According to PET-MAD-S 1.6 (machine-learned potential), ordered GaAs0.5Sb0.5 (space group R3m) (cell parameters taken from In2AsSb) has a minimum optical phonon frequency ω_min at the Γ point (imaginary modes negative) of 62.43 cm-1. At the WC level, Pt4GeSi3 (space group Pm) (-1.6% uniaxial strain along [010]) shows an electronic density of states near the Fermi level (within about 0.2 eV) of 0.248 states/eV per atom. According to DFT-PBE, Pt2NiAg2Cu7 (space group Pmm2) (remark: doubtful: it includes the strain energy of another functional's geometry) has a heat of formation of 0.03 eV atom⁻¹. According to DFT (LDA), V2MnSi (space group Fm-3m) has a calculated bandgap of 0.00 eV. At the rVV10 level, ordered W0.5Mo0.5O3 (space group Pm) (under biaxial strain of +3% in the (001) plane) shows a volume of 13.1 Å^3/atom. At the DFT (LDA) level, ordered W0.5Mo0.5O2 (space group Cm) (P = 3 GPa) (remark: doubtful) shows a conduction-band effective mass of 0.61 m_e. According to DFT-r2SCAN, ordered Mg0.75Zn0.25Te (space group Cmmm) (+3% uniaxial deformation along [001]) has a longest Te–neighbour distance in the first coordination sphere of 3.133 Å and a ⟨ε⊥⟩ of -0.559 %. According to DFT-PBE, HfZrN (space group Cmmm) (cell parameters taken from HfTiN) has a calculated bandgap of 0.00 eV. At the PET-OMat-S (machine-learned potential) level, ZrCr2MoN4 (space group P3m1) (remark: not the ground state) shows a volume of 10.0 Å^3/atom. According to DFT (LDA), ordered Cd0.5Hg0.5Te (space group P3m1) (under biaxial strain of -2% in the (0001) plane) has a minimum optical phonon frequency ω_min at the Γ point (imaginary modes negative) of 21.43 cm-1. According to HSE06@PBE, ordered In2S2.5Se0.5 (space group C2) (+0.5% uniaxial deformation along [100]) (remark: doubtful: the step to a band edge, which was taken from another method's bands, may not hold here) has a calculated bandgap of 1.30 eV. According to PBE+D3(BJ), sinoite (disilicon dinitride oxide) has a calculated bandgap of 4.93 eV. At the DFT-PBE level, WMo (space group Cmmm) (+2% biaxial strain in the (100) plane) (remark: without LO-TO splitting) shows a maximum zone-center phonon frequency (no LO-TO splitting) of 215 cm-1. At the LDA+U level, La2FeGaO6 (space group R-3) (cell parameters taken from La2FeAlO6) shows a total magnetic moment per atom of 0.50 Bohr magnetons per atom. Experiment gives SrTiO3 (Pm-3m) a bulk modulus of 174.1 GPa (perovskite, cubic, 298 K, adiabatic, from single-crystal elastic constants, ultrasonic pulse). According to DFT-PBEsol, cubic strontium titanium trioxide has a compression modulus of 185 GPa. According to DFT-PBE, ScInGa2N4 (space group Pm) (remark: without LO-TO splitting) has a maximum zone-center phonon frequency (no LO-TO splitting) of 628 cm-1.